Simulation summary

Formula; Symmetry; Case; Method; Remark; Result
a-InGaZnO4 (cooling rate 270 K/ps); -; "Ga atom (bonded to 4 O; 2.64 Å from the defect) at interstitial H (charge -1; as a hydroxyl; nearest metals Ga at 2.3 Å, Ga at 2.6 Å, In at 2.9 Å, Ga at 2.9 Å and Zn at 3.0 Å)"; r²SCAN; "such values missed their lab check; a learned potential made the glass; metals trap two of the electrons, and in HSE06 such forms are almost never as stable as charge +1; includes a lasting rearrangement of the glass"; "⁷¹Ga quadrupolar coupling constant C_Q 12.8 MHz; electric-field-gradient (EFG) asymmetry η 0.84"
adsorbate-free buckled-dimer Si(100)-p(2×2) surface; -; one impact of a neutral 50 eV Ar atom, incident along the normal, on a line that passes 1.79 Å from Si at the top and 0.84 Å from Si 1.4 Å below the top, slab at 0 K; r²SCAN molecular dynamics; "not checked against measurements; one trajectory, not a mean"; "number of the slab's bonds left broken (between the atoms that remain, after relaxing) 11; number of new bonds in the slab (between the atoms that remain, after relaxing) 22"
hydroxylated anatase TiO2 (001) facet with 4.7 singly coordinated OH groups per nm²; -; "surface O atom (bonded to Mo of the adsorbate; 3.0 Å above the adsorbate-free surface's top heavy atom) beside reacted MoF6 (split into F5MoO (with O from the slab, on Ti) and F (on Ti)), coverage 0.78 × 10¹⁴ cm⁻²"; PBEsol ΔSCF on r²SCAN+rVV10 geometries; "its lab check passed, but had no case like this; the real surface's full reconstruction is left out; other products may be lower; less sure, as electrons probably drifted into a level that the hole pulls down"; "O 1s XPS peak position on a binding-energy scale zeroed at the adsorbate-free surface's vacuum level and calibrated with one measured line 538.41 eV; O 1s binding energy shift relative to the substrate peak 2.73 eV"
bare Mo(110); -; "MoCl5 adsorbed on a full inhibitor layer of 2,2,6,6-tetramethyl-3,5-heptanedione (enol) (bound by Hthd → C11H19O2* + ½ H2; 1.3 per nm²), 1.54 nm² cell"; optB88-vdW//r²SCAN+rVV10; "not checked against measurements; its electronic state is in doubt"; molecular adsorption energy, E(surface + molecule) − E(surface) − E(molecule) -5.62 eV
4H-silicon carbide; P6_3mc; Cd_Si, h configuration on the Si sublattice, M(q = 0) = 2 μ_B, M(q = -1) = 1 μ_B; r²SCAN; -; "ΔQ (0/-1) 0.74 amu^½ Å; largest atomic displacement between the 0 and -1 charge states 0.04 angstrom"
titanium disilicide; Fddd; Ti-rich by 0.2 at.%, a < b < c; r²SCAN + transition-state theory with r²SCAN vibrations; "this method missed its lab check on diffusion in compounds; leaves out a mechanism that could be faster; a lower path may exist"; "activation energy for net-transport (not tracer) diffusion of Si along the b axis at 300 °C 2.07 eV; log10 D_Si (cm²/s) at 100 °C, ∥ b, net transport, not tracer -29.6; log10 D_Si (cm²/s) at 300 °C, ∥ b, net transport, not tracer -19.8; log10 D_Si (cm²/s) at 400 °C, ∥ b, net transport, not tracer -17.1; frequency factor D0 of the silicon net-transport diffusivity (not the tracer value), b-axis direction 0.03 cm²/s; ΔV* for Si diffusion ∥ b (net transport, not tracer) 1.04 atomic volumes"
aqueous-phase Si–O bond scission by H3PO4 in the Si model cluster SiH(SiH3)2-OH; -; associative alternative to the lowest reaction path identified, at 1 M etchant with 3 more explicit waters; PBE0-D3(BJ)/SMD//B3LYP-D4; "this method missed its lab check; rough, as a constrained structure stands in for a saddle"; Gibbs free energy barrier at 25 °C (largest rise from the reactants or any preceding minimum) 57.5 kJ mol⁻¹
beta-silicon nitride; -; C_Si–B_Si, charge 0, spin 1/2, about C1 symmetry, nucleus: N with 2 Si at 1.72 Å, with the most spin; HSE; -; Np↑ − Np↓ in the atom's PAW sphere 0.509 electrons
reaction Ru(EtCp)(dmpd)* → Ru(CH3C(CH2)CHC(CH2)CH2)(EtCp)* + H* on Ru(10-15); -; dmpd: 2,4-dimethylpentadienyl; RPBE//rev-vdW-DF2; this method puts whole depositions too far uphill; reaction energy E_rxn, non-interacting separate adsorbates -0.56 eV
thermally activated (plasma-free) ALD of NbSi2 on NbSi2(10-12) with Si termination, half-cycles in the order NbBr5, SiH2I2; -; doses: 10 Pa for 2 s then 100 Pa for 10 s, with 5 s purges; a mean-field microkinetic model on rev-vdW-DF2 (worse than guessing on published processes); "this model missed its lab check; some by-products' volatility is assumed; saturation is unsure, as dense layers rebuild the surface; etching; that may be false, as this functional puts deposition too far uphill; the amount may depend on the film's assumed reach"; "net number of Nb atoms deposited per unit area per cycle at 200 °C -2.1 atoms/nm²; net number of Si atoms deposited per unit area per cycle at 200 °C -4.1 atoms/nm²; net number of Nb atoms deposited per unit area per cycle at 300 °C -5.0 atoms/nm²; net number of Si atoms deposited per unit area per cycle at 300 °C -10 atoms/nm²; net number of Nb atoms deposited per unit area per cycle at 400 °C -5.0 atoms/nm²; net number of Si atoms deposited per unit area per cycle at 400 °C -10 atoms/nm²"
RhCl2* + H* → RhCl* + HCl* step on the (110) surface of RhAl with mixed Al/Rh termination; -; -; RPBE//rev-vdW-DF2; only an estimate, as no saddle converged; activation barrier with respect to the separately adsorbed reactants 1.43 eV
cobalt monosilicide; P2_13; suspended 0.42 nm diameter [110]-oriented nanowire, Co4Si4 per period, 8 atoms in total; r²SCAN; "partly reconstructed from the ideal cut; magnetic here, unlike the bulk, perhaps spuriously"; Fermi-level density of states D(EF) after broadening (EF lying in the energy gap) 0.0024 states/(eV atom)
a shorted capacitor of tetragonal (P4mm) PbZr0.5Ti0.5O3 (001) between Ag(001) electrodes; -; 17 cation planes thick, ending in PbO, ordered alloy, fcc Ag strained to fit the film, single domain; PBEsol with a finer k-mesh on r²SCAN+rVV10 geometries; "the same calculation in HSE06 missed its lab check; an interface reacted"; "electron Schottky barrier height with polarization pointing away from the interface 1.35 eV; electron barrier height for polarization directed toward the interface 1.00 eV; depth of the valence-band maximum below the electrode Fermi level (P away from the interface) 1.04 eV; p-type Schottky barrier with polarisation pointing towards the interface 1.39 eV"
Ru_Co at the Σ11 (113)[1-10] symmetric tilt grain boundary in CaF2-type CoSi2; -; A = 0.94 nm² per solute; r²SCAN; not checked against measurements; E_seg at the most stable segregation site, relative to a substitutional site in bulk CoSi2 (negative if bound) -1.47 eV
OH-covered a-SiO2 with 4.1 OH nm⁻²; -; "reaction O-SiPh(OMe)2* + H2O → O-SiPh(OH)(OMe)* + MeOH (co-reactant's ligand exchange; following O-H* + SiPh(OMe)3 → O-SiPh(OMe)2* + MeOH; the grafted Si is bonded to one O of the surface), 1.45 nm² slab cell"; transition-state theory on HSE06-D3(BJ)//r²SCAN+rVV10; "r2SCAN+rVV10 missed its lab check on barriers; a higher saddle may lie on the way; one patch of a glass that a learned potential made"; "common logarithm of the rate constant in s⁻¹ for the adsorbed reactant to cross the barrier at 300 °C 1.6; common logarithm of the rate constant in s⁻¹ for the adsorbed reactant to cross the barrier at 400 °C 3.1"
bare TiN(100); -; "reaction Ru(tmm)(CO)3 → Ru(tmm)(CO)2* + CO* (Ru(tmm)(CO)3 = tricarbonyl(trimethylenemethane)ruthenium) at a full inhibitor layer of HCOOH (bound by HCOOH → CHO2* + ½ H2; 5.6 per nm²), 1.78 nm² cell, gas at 10 Pa"; transition-state theory on r²SCAN+rVV10; "not checked against measurements; a product has no bond to the surface, and might desorb; no saddle was found; the product can fall back, so it assumes a further step that takes 1 s; the products lie above the transition state; with estimated vibrations"; "log10 of the net rate per site in s⁻¹ at 150 °C, ignoring competing reactions -28.4; log10 of the net rate per site in s⁻¹ at 250 °C, ignoring competing reactions -25.6; log10 of the net rate per site in s⁻¹ at 350 °C, ignoring competing reactions -23.6"